Simulation summary

According to DFT-HSE06, N_{O} in zirconium(IV) silicate (ZrSiO4) (space group I4_1/amd) (charge +2, spin 1/2, about C1 symmetry, nucleus: Zr with 8 O at 2.04 to 2.53 Å, 3.43 Å from the atom with the most spin) (remark: a lower, rearranged state exists) has a ⁹¹Zr quadrupole coupling constant C_Q of -44.7 MHz, a η_EFG of 0.40, a N↑ − N↓ in the atom's Voronoi cell of 0.005 electrons, a s contribution to the site's PAW-sphere spin magnetisation of 0.001 electrons, a local p-channel spin population (PAW-sphere projection) of 0.001 electrons and a d-orbital spin population in the atom's PAW sphere of 0.002 electrons.
At the DFT-r2SCAN level, an O atom (bonded to 1 In, 1 Ga and 2 Zn; 2.54 Å from the defect) at an O vacancy (charge +2; the missing O was bonded to 1 In, 1 Ga and 2 Zn; nearest metals Zn at 1.9 Å, Ga at 2.2 Å, In at 2.6 Å, Zn at 2.7 Å and Zn at 3.0 Å) in low-density amorphous InGaZnO4 (4.75 g/cm³) (remark: not checked against measurements; a learned potential made the glass; includes a lasting rearrangement of the glass; without the cell's charged background, about 0.2 eV higher per unit of positive charge; with the core hole its sign may differ) shows an initial-state O 1s core-level shift (CLS) from the mean O binding energy in the defect-free film of 0.07 eV and an O 1s BE shift (initial state only, same atom, defective minus pristine) of 0.01 eV.
At the DFT-HSE06 level, the V_{O}-Ti_{Hf} associate in zircon-type hafnium(IV) silicate (minimum-energy configuration at every charge state) (remark: the supercell may bias an open shell's anisotropy; not checked against measurements) shows a lowest eigenvalue of the elastic dipole tensor in charge state +1, with the Fermi level at the VBM (positive for lattice expansion) of -9.0 eV, a middle of the three eigenvalues of the elastic dipole P, charge state q = +1, Fermi level pinned at the VBM, P > 0 for expansion of 0.7 eV and an elastic dipole tensor, max. principal value (q = +1, E_F at VBM, > 0 for expansion) of 8.6 eV.
At the r²SCAN+rVV10 + harmonic transition-state theory on rescaled rev-vdW-DF2 geometries and vibrations level, F in-diffusion at Si-terminated TaSi2(10-12) (9.8 at./nm² of adsorbed F (10 per simulation cell), surface-to-subsurface migration of the weakest-bound atom between its most stable sites, final depth up to 2.15 Å, others as surface spectators) (remark: not checked against measurements; the layer reconstructs the surface, and other reconstructions may be lower; metastable, as a structure with a displaced host atom lies lower; a lower minimum on the outer side makes the barrier from there higher; the saddle leads to a state with another adatom moved) shows a base-10 logarithm of the rate constant in s⁻¹ at 200 °C of -23.4, a base-10 logarithm of the rate constant in s⁻¹ at 300 °C of -17.1 and a base-10 logarithm of the rate constant in s⁻¹ at 400 °C of -12.7.
At the DFT-r2SCAN level, an O atom (bonded to 2 In and 2 Ga; 3.62 Å from the defect) at an O vacancy holding one H (charge -1; as H on metal; the missing O was bonded to 3 In and 1 Ga; nearest metals In at 1.6 Å, Ga at 1.7 Å, In at 2.4 Å, In at 2.4 Å and Ga at 3.6 Å) in amorphous In-Ga oxide (In:Ga = 1:1) (remark: such values missed their lab check; a learned potential made the glass; metals trap two of the electrons, and in HSE06 such forms are almost never as stable as charge +1) shows a ¹⁷O NMR quadrupolar coupling parameter C_Q of 3.64 MHz and a quadrupolar asymmetry of 0.14.
At the harmonic transition-state theory on rev-vdW-DF2 level, breakdown of Zn(C2H5)2 already adsorbed on nickel (111) into Zn(C2H5)* and C2H5* (remark: this method missed its lab check on barriers; it probably has a faster way to split; no saddle, as the path falls straight to the products) shows a log10 of the forward rate constant in s⁻¹ at 200 °C of 11.6, a log10 of the forward rate constant in s⁻¹ at 300 °C of 11.6, a log10 of the forward rate constant in s⁻¹ at 400 °C of 11.7, a log₁₀(k_−1/s⁻¹), reverse step, per site with θ = 1 for each reacting adsorbate, T = 300 °C of 3.7 and a log₁₀ of the surface reaction probability per collision from the gas phase at 300 °C of 0.0.
According to DFT-r2SCAN, P_{i} in indium monophosphide (InP) (charge +1, Cs symmetry, local vibrational mode: the 3rd highest of 7 found about its light atoms, mostly of atoms other than the defect's P) has a squared amplitude of the normalised mass-weighted eigenvector on one In atom at a distance of 2.44 Å from the defect P of 0.18, a mode KE fraction on one nearby P of 0.09, a fractional contribution of the defect's phosphorus atom to the kinetic energy of the mode of 0.08, an E_kin(atom)/E_kin(mode) for P at 2.23 Å from the defect's P (higher ratio of 2 such atoms) of 0.04 and a fractional contribution to the mode kinetic energy from the lesser contributor of 2 phosphorus atoms 2.23 Å from the defect's phosphorus of 0.04.
At the DFT-r2SCAN level, a Ga atom (bonded to 4 O at 1.85 to 1.89 Å) in amorphous In-Ga oxide (In:Ga = 1:5) (defect-free, quenched sample 6) (remark: such values missed their lab check; a learned potential made the glass) shows a gallium-71 quadrupolar coupling C_Q of 23.9 MHz and a quadrupolar asymmetry of 0.77.
At the PBEsol on r²SCAN+rVV10 geometries level, a freestanding Hf0.5Zr0.5O2 membrane with (-111) faces and 6 cation layers, derived from the monoclinic P21/c polymorph (Hf and Zr in alternate planes, with 2 H2O taken up on each face, doped with 2 Gd for Hf and 1 O vacancy per 44 Å² cell, dopants in the second cation layer at the face with the higher vacuum level before doping) (remark: the same calculation in r2SCAN+rVV10 missed its lab check) shows a dopant segregation energy relative to the middle of the slab (negative = favorable) of -0.257 eV per Gd.
At the RPBE level, a gallium adatom on iridium (111) (remark: the same calculation in r2SCAN+rVV10 missed its lab check on barriers) shows a minimum activation energy for surface diffusion by hopping of 0.093 eV.
At the binary-encounter-Bethe (BEB) theory on Hartree-Fock orbitals with an ωB97M-V threshold level, gaseous SiI3 (name: triiodosilyl radical) (remark: this method missed its lab check) shows a peak total electron-impact ionisation cross-section of 18.5 Å².
According to PBEsol ΔSCF on r²SCAN+rVV10 geometries, a Co atom (bonded to H and 6 C, and to 2 Si of the surface) of intact adsorbed CoCp2 on clean (010) face of orthorhombic NiSi (Pnma, shortest axis b) (areal coverage of 0.89 per square nanometer) (remark: not checked against measurements; the thin slab distorts; the surface is metastable, as it has a lower form; partly dissociated, with a bond stretched by over 18%; a bond of the surface opens; less sure for a transition metal in a compound) has a core-level Co 2p3/2 binding-energy shift (relative to Co bonded to 7 C in gaseous CoCp(CO)2, after adding the adsorbate-free surface's work function) of -3.02 eV.
At the PBEsol (partly with r²SCAN force constants) + T-matrix and Boltzmann transport level, Cr on C's site in 3C-SiC (space group F-43m) (charge +2, 2 unpaired electrons, Cr relaxed off the site, like an interstitial beside a vacancy, no free-carrier scattering, 1e20 defects/cm³) (remark: the same calculation in r2SCAN missed its lab check on dopants that give free carriers; the defect's scattering is probably a little low; leaves out scattering by the defect's spin or reorientation; may not be converged in the phonon mesh; from a small supercell, whose images affect the defect strongly; the force constants are rough; sensitive to a small gap between the defect's levels) shows a lattice thermal conductivity κ_L at 300 K for a boundary mean free path of 20 nm of 23.2 W m-1 K-1, a lattice thermal conductivity κ_L at 300 K for a boundary mean free path of 100 nm of 40.5 W m-1 K-1 and a lattice thermal conductivity κ_L at 300 K for a boundary mean free path of 1000 nm of 56.9 W m-1 K-1.
According to DFT-r2SCAN, C substituting for Si at the coincidence interface of C54 TiSi2(001) with N-terminated TiN(111) (one solute atom per 1.38 nm², matched at 7:19 surface cells, rotated by 4.2°, TiN strained by -3.1% and -3.6%, with a the shortest axis and c the longest) (remark: this method missed its lab check; an idealized interface, with no sites tried inside the TiN; the host has moments that may be an artifact; the conductor would break within itself first; the fracture surfaces are metastable) has an effect of solute on work of separation, per solute atom, Rice-Wang (positive = cohesion-enhancing, negative = embrittling), TiSi2-side fracture surface carrying the solute of -0.36 eV and an areal change in work of separation caused by the solute (negative if embrittling), solute on the TiSi2 fracture surface of -0.04 J m-2.
According to HSE06 on r²SCAN geometries, a Zn atom (bonded to 4 O; 3.68 Å from the defect) at interstitial H (charge -1; as H on metal; nearest metals Zn at 1.6 Å, Zn at 1.7 Å, Ga at 2.8 Å, Ga at 3.3 Å and Zn at 3.4 Å) in amorphous GaZnO_x (Ga/Zn = 1/1) (remark: such values missed their lab check; a learned potential made the glass; usually not the lowest form at this charge; includes a lasting rearrangement of the glass) has a ⁶⁷Zn NQCC (C_Q) of 24.6 MHz.
At the r²SCAN with half a core hole level, an O atom (neighbours Ga at 1.80 Å (which has 4 O), Ga at 1.89 Å (5 O), Ga at 1.97 Å (5 O)) in amorphous indium gallium zinc oxide with an atomic ratio of In:Ga:Zn = 1:2:1 (quenched sample no. 8, free of defects, convolved with a 1 eV broadening function, energies calibrated on the observed peak of ZnO) (remark: such values missed their lab check; a learned potential made the glass) shows an O K-edge absorption onset at a cross section of 0.25 Mb of 532.77 eV, a normalized first moment of the O K-edge XAS spectrum over 528–548 eV of 539.62 eV, an O K-edge NEXAFS peak position (1st of 3) of 536.1 eV, an O K-edge NEXAFS peak energy (2nd peak out of 3) of 541.1 eV and an O K-edge absorption peak energy (3rd of 3 peaks) of 544.0 eV.
At the DFT-r2SCAN level, Zr on W's site in amorphous W50Si20N30 (mean over sites) (remark: not checked against measurements; a learned potential made the glass; some hops end in hardly any well; sites were chosen for an easy hop of the host's atom) shows a vacancy exchange barrier with a neighboring W vacancy of 0.79 eV.
According to DFT-HSE06, an N vacancy with added O near the interface of Si3N4 on the polar faces of Al0.25Ga0.75N (1.4 Å into the Al0.25Ga0.75N from interface 1, the metal face, (0001), of Al0.25Ga0.75N against Si3N4) (remark: one site in one model) has a total spin moment in charge state -1 of 0.00 Bohr magnetons, a shortest bond length of the O atom, to Ga, charge state -1 of 1.861 angstrom and an atomic charge of O in the intrinsic atomic orbital basis, charge state -1 of -0.75 e.
At the ωB97M-V//ωB97X-D3(BJ) level, the gas-phase oxidative addition Mo(EtCp)2 + H2 → MoH2(EtCp)2 shows an Eckart tunneling coefficient at the highest-lying TS of the triplet channel at 100 °C of 1.3, an Eckart tunneling coefficient at the highest-lying TS of the triplet channel at 200 °C of 1.2, an Eckart tunneling coefficient at the highest-lying TS of the triplet channel at 300 °C of 1.1 and an Eckart tunneling coefficient at the highest-lying TS of the triplet channel at 400 °C of 1.1.
At the DFT-PBEsol level, the band of the antisymmetric N-C stretch of CH3 bonded to N (mixed with the rock of CH3 bonded to N; the lower in wavenumber of 2 such; 2 modes per cell) at the reacting site after the step Ti(NMe2)4 → Ti(NMe2)3* + NMe2* on (2×2)-O/Ru(0001), 0.25 ML in hcp hollow sites (in-plane cell area of 1.0 nm²) (remark: not checked against measurements; the product may have lower forms) shows a per-cell infrared absorption intensity for light polarized normal to the surface of 0.0 km/mol.
According to HSE06 on r²SCAN geometries, In on Ga's site at the P core of the perfect 60° dislocation in gallium monophosphide (GaP) (space group F-43m) (Burgers vector 1/2⟨110⟩, line along ⟨110⟩, glide plane (111), core structure: glide set, with a 5/7 ring and a single period, one defect per 15.4 Å of line) (remark: not checked against measurements) has a most stable charge state at the dislocation core with the Fermi level at mid-gap of 0.00 e and a most stable charge state in the bulk with the Fermi level at mid-gap of 0.00 e.
According to harmonic transition-state theory on r²SCAN+rVV10//rev-vdW-DF2, the reaction Rh(C2H4)2(Cp)* → Rh(C2H4)2* + (Cp)* on Rh(111) precovered with 10.2 O per nm² (in-plane cell area 1.57 nm²) (remark: the same calculation in rev-vdW-DF2 missed its lab check on clean surfaces' barriers; includes a transfer of charge that depends on the cell, and is probably overstated; the barrier may be too high, as the path starts above the reactants' lowest state; DFT didn't follow the whole path; the slab's lower magnetic state isn't used; may be too fast, as any rise to the separated fragments isn't counted) has a log10 of the forward rate constant in s⁻¹ at 200 °C of -1.3, a log10 of the forward rate constant in s⁻¹ at 300 °C of 1.2 and a log10 of the forward rate constant in s⁻¹ at 400 °C of 2.9.
At the DD-r²SCAN level, the V_{Ga}-Be_{Ga} associate in gallium mononitride (GaN) (N↑ − N↓ equivalent to 2 μB at q = 0 and 3 μB at q = -1) (remark: the same atoms are lower as another defect; may be a broken-symmetry spin state; the spin is unsure; the carrier changes its orbital on the way; from an extrapolated curve; such barriers missed their lab check, and real ones can be far lower) shows a classical barrier for hole capture at charge state -1 (configuration-coordinate diagram) of 0.24 eV.
At the RPBE at r²SCAN's lattice level, the S_{O}-Lu_{Hf} associate in monoclinic hafnium(IV) oxide (space group P2_1/c) (charge +3, at a 3-fold site of O, C1 symmetry, local vibrational mode: the highest of 2, mainly a stretch of O-S) (remark: its lab check passed, but had no case like this) shows a harmonic frequency ω of 864 cm⁻¹.
According to r²SCAN molecular dynamics, the recoil ejection of ZrF2 from the surface of fluorinated monoclinic ZrO2(001), with 7.5 bridging F per nm² (kick along the outward normal to the group ZrF2 as a whole with ligands that it shared with its neighbours, which has 4 Zr-O and 2 F-Zr bonds to the surface and whose Zr lies 1.14 Å below the highest atom, 1.07 nm² cell at 0 K, one trajectory after a recoil of 13.88 eV) has an increase in potential energy at t = 134.03 fs of 8.57 eV, an increase in potential energy at t = 167.03 fs of 9.12 eV, an increase in potential energy at t = 203.03 fs of 9.48 eV and an increase in potential energy at t = 242.03 fs of 9.31 eV.
According to RPBE//rev-vdW-DF2, H loss from SiH2I2* to give SiHI2* and H* on the Si-terminated (112) facet of tetragonal-phase MoSi2 already carrying 14.5 F adatoms per nm² (in-plane cell area 1.24 nm²) (remark: the layer has a lower arrangement that the search missed; the surface itself rearranges; the layer rearranges into a higher form than its reference, and a lower one may exist; may include a further rebuilding of the surface) has an apparent activation barrier, referenced to the gas-phase reactant of 2.36 eV.
At the RPBE ΔSCF on r²SCAN+rVV10 geometries level, a C atom (bonded to H and 2 C, and to 3 W of the surface) of intact adsorbed tricarbonyl(1,3-cyclohexadiene)ruthenium on bare W(110) slab (areal coverage of 0.88 per square nanometer) (remark: not checked against measurements; partly dissociated, with a bond stretched by over 18%) shows a core-level C 1s binding-energy shift (relative to C bonded to H, 2 C and Ru in gaseous Ru(chd)(CO)3, 1.43, 1.51 and 2.22 Å from its heavy neighbours, after adding the adsorbate-free surface's work function) of -0.46 eV.
At the DD-RSH-CAM level, Mn on Al's site in Al2SbAs (space group P-4m2) (an ordered alloy) shows a closest manganese–arsenic distance, charge state 0 of 2.56 angstrom, a Mn off-site displacement, q = 0 of 0.16 angstrom, a closest manganese–arsenic distance, charge state -1 of 2.58 angstrom and a Mn off-site displacement, q = -1 of 0.12 angstrom.
At the r²SCAN+rVV10 on rescaled rev-vdW-DF2 geometries level, Si-terminated C49-TiSi2(021) with one Ti atom 4.2 Å below the surface replaced by Ru (b the longest axis and a the shortest) (remark: the same calculation in rev-vdW-DF2 missed its lab check on pure metals; the real surface would probably be partly covered by its own adatoms) shows a Ru-for-Ti substitution energy vs. solid ruthenium and titanium of 1.81 eV and a segregation energy E_seg with respect to the same type of site at a depth of 4.5 Å (negative if this site is favoured) of -0.06 eV.
According to HSE06 on r²SCAN+rVV10 geometries, heavily Cd-doped γ-InSe (R3m), [Cd] = 5.3×10²⁰ cm⁻³ (3.12% of In sites) (bulk vdW solid, neutral dopant array, site coordinated by 3 Se plus 1 In in the lower half of the layer (z), undoped-host lattice parameters from r2SCAN+rVV10, site point group 3m, SOC off) (remark: not checked against measurements; another form is close in energy, and other methods may prefer it) has a doped-to-undoped band velocity ratio at the Fermi surface, corrected for supercell band folding of 1.01, an unfolded-band spectral weight at k_F of 84 %, a contribution of cadmium orbitals to the band on the Fermi surface (FS) of 3.9 % and a fraction of the band on the replaced host atom prior to doping, at the Fermi surface of 0.9 %.
According to HSE06 on r²SCAN geometries, the 102 O atoms in amorphous GaZnO_x (Ga/Zn = 5/1) (pristine structure from quench run 8) (remark: such values missed their lab check; a learned potential made the glass) has a mean absolute ¹⁷O NQCC (C_Q) over all O nuclei of 4.99 MHz, an average absolute nuclear quadrupole coupling constant (C_Q) of ¹⁷O for the 84 sites with 3-fold metal coordination of 5.39 MHz and an average absolute nuclear quadrupole coupling constant (C_Q) of ¹⁷O for the 16 sites with 4-fold metal coordination of 2.90 MHz.
At the rev-vdW-DF2 level, a heterobilayer of PtSSe over PtSe2, stacked AbC CaB, with atomic planes Se, Pt, S from the bottom up in the upper layer (stacking listed bottom to top, anions in uppercase, layers strained to a common in-plane lattice constant) (remark: not checked against measurements) shows a Δφ (electrostatic potential in vacuum, above minus below) of -700.8 mV.